1. AgInAl<sub>4</sub>Se<sub>8</sub> (C2): r²SCAN+rVV10 average net Bader charge per Ag atom 0.31 e, average net Bader charge per In atom 1.16 e, average net Bader charge per Al atom 2.21 e, average net Bader charge per Se atom -1.29 e
2. CrSnSeF<sub>2</sub> (P4/mmm): r²SCAN average net Bader charge per Cr atom 1.58 e, average net Bader charge per Sn atom 1.00 e, average net Bader charge per Se atom -0.96 e, average net Bader charge per F atom -0.81 e
3. Ba2MnPd3Sb4 (P-4m2): r²SCAN+rVV10 average net Bader charge per Ba atom 1.28 e, average net Bader charge per Mn atom 0.64 e, average net Bader charge per Pd atom -0.65 e, average net Bader charge per Sb atom -0.31 e
4. Sr<sub>3</sub>Sb<sub>5</sub> (P-1): r²SCAN+rVV10 average net Bader charge per Sr atom 1.40 e, average net Bader charge per Sb atom -0.84 e
5. C<sub>16</sub>H<sub>6</sub>N<sub>4</sub>O<sub>4</sub> (P2<sub>1</sub>): r²SCAN+rVV10 average net Bader charge per C atom 0.17 e, average net Bader charge per H atom 0.15 e, average net Bader charge per O atom -0.47 e, average net Bader charge per N atom -0.41 e
6. TiVMo<sub>14</sub> (Cmmm): r²SCAN average net Bader charge per Ti atom 1.20 e, average net Bader charge per V atom 0.71 e, average net Bader charge per Mo atom -0.14 e
7. TaNb<sub>6</sub>V (Cmmm): r²SCAN average net Bader charge per Ta atom -0.28 e, average net Bader charge per Nb atom 0.00 e, average net Bader charge per V atom 0.26 e
8. Y<sub>4</sub>GeAsS<sub>2</sub> (P2/m): r²SCAN average net Bader charge per Y atom 1.79 e, average net Bader charge per Ge atom -2.09 e, average net Bader charge per As atom -1.91 e, average net Bader charge per S atom -1.57 e
9. BaMnVF<sub>7</sub> (C2/c): r²SCAN+U average net Bader charge per Ba atom 1.76 e, average net Bader charge per Mn atom 1.65 e, average net Bader charge per V atom 2.13 e, average net Bader charge per F atom -0.79 e
10. Co<sub>2</sub>Ga (Pnma): r²SCAN average net Bader charge per Co atom -0.08 e, average net Bader charge per Ga atom 0.16 e
11. K2NiF4-type Ba<sub>2</sub>RuO<sub>4</sub>: r²SCAN average net Bader charge per Ba atom 1.55 e, average net Bader charge per Ru atom 1.79 e, average net Bader charge per O atom -1.22 e
12. Rb<sub>3</sub>DyHo<sub>2</sub>O<sub>6</sub> (C2/m): r²SCAN average net Bader charge per Rb atom 0.81 e, average net Bader charge per Dy atom 2.12 e, average net Bader charge per Ho atom 2.12 e, average net Bader charge per O atom -1.46 e
13. NbNi<sub>2</sub>Pd<sub>3</sub> (Cmmm): r²SCAN average net Bader charge per Nb atom 1.46 e, average net Bader charge per Ni atom -0.03 e, average net Bader charge per Pd atom -0.47 e
14. ScAu<sub>4</sub>Zn<sub>6</sub> (P-6m2): r²SCAN average net Bader charge per Sc atom 1.67 e, average net Bader charge per Au atom -1.06 e, average net Bader charge per Zn atom 0.43 e
15. Ru<sub>2</sub>PtGa<sub>4</sub> (I4/mmm): r²SCAN average net Bader charge per Ru atom -0.63 e, average net Bader charge per Pt atom -1.06 e, average net Bader charge per Ga atom 0.58 e
16. BaPd2Ge3 (Cmcm): r²SCAN average net Bader charge per Ba atom 1.31 e, average net Bader charge per Pd atom -0.50 e, average net Bader charge per Ge atom -0.10 e